First-principles data

When a surface Ni atom (bonded to 5 Si, and to I of the adsorbate; level with the adsorbate-free surface's top heavy atom) beside intact adsorbed SiI4 on bare NiSi(010), in the setting Pnma, whose b is the shortest axis (coverage 0.89 per nm²) is calculated with PBEsol ΔSCF on r2SCAN+rVV10 geometries (remark: its lab check passed, but had no case like this; the thin slab distorts; the surface is metastable, as it has a lower form; partly dissociated, with a bond stretched by over 18%; at best metastable, as a reacted form is lower), the core-level Ni 2p3/2 binding-energy shift (relative to the substrate's own line) is -0.89 eV.